First-principles data

1. Ca2AsH [Cmcm, No. 63], neutral missing As atom, 32-atom supercell, referenced to the pure elements: SevenNet-l3i5 (machine-learned potential) ΔE_f 2.7 eV